Computed values

| Formula | Symmetry | Case | Method | Remark | Result | measured |
|---|---|---|---|---|---|---|
| NbTaN2 | P-62m | neutral vacant Ta site (Va_Ta) (site 2 of 2), 36-atom cell | MVS | - | D(E) averaged from about 0.4 eV below to about 0.4 eV above EF 0.159 states/eV per atom | - |
| RhMoZr2 | Fm-3m | - | LDA | doubtful | D(E) averaged from about 0.4 eV below to about 0.4 eV above EF 0.873 states/eV per atom | - |
| Zn3Ni12Ge | Im-3m | - | PBEsol | - | calculated E_gap 0.00 eV | - |
| Ga6RhIr2 | P-3m1 | - | LDA | - | D(E) averaged from about 0.4 eV below to about 0.4 eV above EF 0.423 states/eV per atom | - |
| (10-10) Ga2ZnRuSc4 surface | R-3m | 4.0 Å film | BEEF-vdW | - | D(E) averaged from about 0.2 eV below to about 0.2 eV above EF 1.024 states/eV per atom | - |
| Sn8Au4PdNi | C2/m | - | MACE-MPA-0 (machine-learned potential) | - | cell volume per atom 23.3 A^3/atom | - |
| PdK2SSe | Cm | - | sX-LDA | - | calculated E_gap 1.46 eV | - |
| BSe | - | sheet | PBEsol | - | ionization potential (IP) 5.71 eV | - |
| W2TaS3Se3 | Cm | - | rVV10 | - | E_form -0.76 eV atom⁻¹ | - |
| Ag4Pd5 | I4/mmm | neutral Ag-on-Pd antisite (Ag_Pd) (next to 6 Ag and 6 Pd), 27-atom cell | r2SCAN+rVV10 | - | D(E) averaged from about 0.4 eV below to about 0.4 eV above EF 0.548 states/eV per atom | - |
| pyrite-type lead dioxide | - | Rh dopant on a Pb site (Rh_Pb), 1 in 8 | LDA | doubtful: it includes the strain energy of another functional's geometry | substitution energy 0.99 eV | - |
| Ga3AlIn2Sb3As3 | P1 | - | PBEsol | - | 589 nm reflectivity 42.74 %; RI at 589 nm 4.156; extinction coefficient k at 589 nm 1.565; RI at 193 nm 0.823; extinction coefficient k at 193 nm 2.286 | - |
| Hg2Zn3CdS2Se4 | P1 | - | PBEsol | doubtful: it relaxed to a cell whose proportions differ from the given one's by over 8% | isotropic aggregate VP 3.784 km/s; S-wave velocity of the polycrystalline material 1.855 km/s; θD^el 214.8 K | - |
| (100) TlCs2Cl5 surface | I4mm | 11.6 Å film | HSE06 | - | surface energy 0.08 J/m^2 | - |
| Sb7PS12 | Pm | - | rev-vdW-DF2 | - | hole effective mass (harmonic mean over directions) 0.822 m0 | - |
| (010) orthorhombic nickel germanide surface | Pnma | 3.4 Å film | PBEsol | - | work function Φ 4.86 eV | - |
| NiMg2S2O2 | Cmmm | - | PBEsol+DMFT | - | highest long-lived on-site d-electron moment in the paramagnetic (PM) phase 1.757 Bohr magnetons; largest instantaneous d-shell magnetic moment 1.837 Bohr magnetons | - |
| SiTe | C2 | sheet, 1 layer | HSE06+D3 | - | calculated E_gap 1.10 eV | bulk SiTe (amorphous): optical gap 1.24 eV (mobility edge to mobility edge transition, pump-probe reflectivity) |
| Pt2CoRh | R-3m | - | BEEF-vdW | - | total magnetic moment per atom 0.64 μB per atom | - |
| Zn4Al | R-3m | - | PBEsol | - | lowest optical phonon frequency at Γ (imaginary shown as negative) 60.06 cm-1 | - |
| SnPd2 | Pnma | - | WC | doubtful: it includes the strain energy of another functional's geometry | E_form -0.53 eV atom⁻¹ | - |
| CsNaPH | P3m1 | - | r2SCAN+D3(BJ) | - | cell volume per atom 26.7 A^3/atom | - |
| ZnHgC4N4S4 | P1 | As dopant on a S site (As_S), 1 in 8 | HSE06 | doubtful: it includes the strain energy of another functional's geometry | substitution energy 1.45 eV | - |
| Rh3W | I4/mmm | - | MACE-MPA-0 (machine-learned potential) | - | Voigt–Reuss–Hill shear modulus 162.4 GPa; Young's modulus (Voigt–Reuss–Hill average) 414.8 GPa; elastic stiffness coefficient c11 468.2 GPa; elastic stiffness coefficient c12 238.0 GPa; elastic stiffness coefficient c13 222.3 GPa; elastic stiffness coefficient c33 489.5 GPa | - |